m-ZrO$_{2}$, nearest-neighbor C$_{\mathrm{O}}$–Si$_{\mathrm{Zr}}$ pair, lowest-energy configuration for each charge state by DD-r2SCAN (remark: not checked against measurements) -> (2+/3+) level relative to the valence band maximum 3.22 eV, pressure coefficient of ε(+3/+2) − E$_{V}$ -13 meV/GPa, shift per unit pressure of the (+3/+2) trap depth measured from the conduction band edge, E$_{C}$ − E$_{T}$ 15 meV/GPa
monoclinic HfO$_{2}$ (P2$_{1}$/c), nearest-neighbor Ba$_{\mathrm{Hf}}$–V$_{\mathrm{O}}$ pair, O site, CN = 3 (Hf), d$_{avg}$ = 2.08 Å, M = 1 μB (q = +1), 0 μB (q = 0) by DFT (r2SCAN) (remark: one charge is never the lowest (negative U); this method missed its lab check) -> (0/+) level relative to the valence band maximum 0.11 eV, (0/+) level's depth below the conduction band minimum 4.48 eV
MgZn7Se8 (F-43m), B on Zn's site, an ordered alloy, on the 24g site with 4 Se neighbours at a mean 2.46 Å by r2SCAN with HSE06 band edges + a hydrogenic model with r2SCAN's band mass (remark: the host's gap may be too narrow; this method missed its lab check) -> (0/+) level relative to the valence band maximum 2.47 eV, (0/+) level's depth below the conduction band minimum 0.02 eV
cubic diamond (C), Zn$_{\mathrm{C}}$ center, μ$_{tot}$(q = +1) = 3 μB, μ$_{tot}$(q = 0) = 2 μB by DD-r2SCAN (remark: the spin is unsure) -> (0/+) level relative to the valence band maximum 1.10 eV, (0/+) level's depth below the conduction band minimum 4.48 eV